- Fdd2 Ba3P4(010) on P-4m2 AlGaAs2(100) [zincblende (110)]: r²SCAN+rVV10 with HSE06 band edges valence offset (film less substrate) 0.62 eV, conduction offset (film less substrate) -0.06 eV
- cubic GaAs (110) deposited on rhombohedral KLaS2 (10-14): r²SCAN+rVV10 work of separation 0.44 J/m², shortest distance across 2.38 Å, interface dipole 1.38 eV
- hexagonal CdS (0001)A contacted by hexagonal YCo5 (0001): r²SCAN+rVV10 with HSE06 band edges (remark: this method failed a lab check: a barrier's change between two metals on one substrate) electron barrier 0.76 eV, hole barrier 1.43 eV
- cubic ZnSe (110) contacted by monoclinic Ta2Te3 (20-1): r²SCAN+rVV10 with HSE06 band edges (remark: this method failed a lab check: a barrier's change between two metals on one substrate) electron barrier 0.98 eV, hole barrier 1.36 eV
- c-BN (110) contacted by Ta5B6: r²SCAN with HSE06 band edges (remark: this method failed its lab check) electron barrier 2.91 eV, hole barrier 2.87 eV
- crystalline V3TaN4 on amorphous ZrO2: r²SCAN with HSE06 band edges (remark: a learned potential made the glass; doubtful) hole barrier 4.197 eV
- tetragonal AcOCl (001) with a hexagonal BN (0001) overlayer: r²SCAN+rVV10 with HSE06 band edges valence offset (film less substrate) 0.89 eV, conduction offset (film less substrate) 0.72 eV
- AlSb (110) contacted by ZrCr2: r²SCAN with HSE06 band edges (remark: this method failed its lab check) electron barrier 0.77 eV, hole barrier 0.80 eV